Simulation summary

r2SCAN+rVV10 run on Cs12Ag5BiCuTa5Te24 (F222, no. 22) finished: formation energy = -0.7 eV per atom
r2SCAN meta-GGA run on Cu6P2Se5S3 (Pm) finished: formation energy = -0.3 eV per atom
r2SCAN meta-GGA run on MnAu3Pb2Sn2 (P-3m1, no. 164) finished: formation energy = -0.1 eV per atom
r2SCAN meta-GGA run on KCr3Ir2S8 (C2/m, no. 12) finished: formation energy = -0.9 eV per atom
r2SCAN meta-GGA run on Sr2ZrGeO6 (Pnma) finished: formation energy = -3.0 eV per atom
r2SCAN meta-GGA run on KCoO (I4/mmm) finished: formation energy = -1.0 eV per atom
r2SCAN meta-GGA run on Li2SO4 (Fd-3m, no. 227) finished: formation energy = -1.9 eV per atom [observed: Li2SO4 (β, P21/c): formation enthalpy = -343.33 kcal/mol]
r2SCAN meta-GGA run on Li2TaAl5 (P4/mmm, no. 123) finished: formation energy = -0.2 eV per atom
r2SCAN meta-GGA run on K3Ti2ON3 (Pnma, no. 62) finished: formation energy = -1.3 eV per atom
r2SCAN meta-GGA run on Mg16Ge16AsN31 (P1, no. 1) finished: formation energy = -0.7 eV per atom
r2SCAN meta-GGA run on RbZn2VMoO8 (P2_1/c, no. 14) finished: formation energy = -2.1 eV per atom
r2SCAN+rVV10 run on Cs2HfO3 (Pnma, no. 62) finished: formation energy = -2.6 eV per atom
r2SCAN meta-GGA run on HoIrSi (Pnma) finished: formation energy = -1.2 eV per atom
r2SCAN+rVV10 run on BaMn2Bi2 (I4/mmm) finished: formation energy = -0.5 eV per atom
r2SCAN meta-GGA run on SrGeN2 (P21/c) finished: formation energy = -0.7 eV per atom
r2SCAN meta-GGA run on ScCu2P2 (I4/mmm, no. 139) finished: formation energy = -0.6 eV per atom
r2SCAN+rVV10 run on In3TeSe3 (R-3, no. 148) finished: formation energy = -0.5 eV per atom
r2SCAN+rVV10 run on ordered Mg0.8Cd0.2Te (I-4, no. 82) finished: formation energy = -0.9 eV per atom
r2SCAN meta-GGA run on Cs2Zr27Bi18N18 (P-6m2) finished: formation energy = -1.2 eV per atom
r2SCAN meta-GGA run on Hf9Ta7N24 (C2, no. 5) finished: formation energy = -1.6 eV per atom
HSE06 hybrid DFT run on Ag2WS4 (I-42m, no. 121) finished: formation energy = -0.4 eV per atom
DFT (PBEsol) run on NaCu4O5 (I4/m, no. 87) finished: formation energy = -0.7 eV per atom
r2SCAN meta-GGA run on Ba2AgO3 (Cmcm, no. 63) finished: formation energy = -2.0 eV per atom
r2SCAN+rVV10 run on Cs2GaTaSe4S (C2/m, no. 12) finished: formation energy = -1.1 eV per atom
HSE06 hybrid DFT run on BaMg3Ga2Ge2O10Cl2 (P-1, no. 2) finished: formation energy = -2.1 eV per atom
r2SCANh run on La16AuIn15O48 (P-1, no. 2) finished: formation energy = -2.7 eV per atom
r2SCAN+U run on BaCu2O4 (Imma) finished: formation energy = -1.4 eV per atom
HSE06 hybrid DFT run on SrTa2O6 (Aea2) finished: formation energy = -3.1 eV per atom
r2SCAN meta-GGA run on TaNb3N4 (P-6) finished: formation energy = -1.3 eV per atom
r2SCAN meta-GGA run on MgScZrN3 (C2/m, no. 12) finished: formation energy = -1.8 eV per atom
HSE06 hybrid DFT run on ZnGeN2 (C222, no. 21) finished: formation energy = -0.2 eV per atom
r2SCAN meta-GGA run on Ti3C2As (P6_3/mmc, no. 194) finished: formation energy = -1.0 eV per atom